DFT results

We ran r²SCAN+rVV10 on adsorbed SiHCl3 on clean anatase-TiO2(101) (associative (non-dissociative) adsorption at 0.86 nm⁻²) (remark: not checked against measurements; at best metastable, as a reacted form is lower in r2SCAN+rVV10) and found that its ΔE_ads (negative means binding) is -0.72 eV.
We ran rev-vdW-DF2//r²SCAN+rVV10 on RuCp2 adsorbed on fluorinated monoclinic HfO2(-111), with 18.3 F per nm² (coverage 0.76 per nm², intact) (remark: not checked against measurements; the surface is metastable, as it has a lower form) and found that its ΔE_ads (negative means binding) is -0.45 eV.
We ran rev-vdW-DF2 on Ir(acac)(CO)2 adsorbed on Ir(111) precovered with 3.7 NH per nm² (1.61 nm² cell, acac: acetylacetonate) (remark: this method missed its lab check on clean surfaces; the layer rearranges into a higher form than its reference, and a lower one may exist; the search may have missed a lower arrangement of the layer) and found that its binding energy to the surface (negative if bound) is -2.51 eV and its ΔΔE_ads vs. clean surface (positive = weaker binding) is 0.47 eV.
When GaF3 on the hydroxylated (0001) face of alpha-phase Al2O3 bearing 15.3 bridging OH nm⁻² (associative (non-dissociative) adsorption at 0.73 nm⁻²) is calculated with ωB97M-V//r²SCAN+rVV10 (remark: not checked against measurements), the ΔE_ads (negative means binding) is -2.60 eV.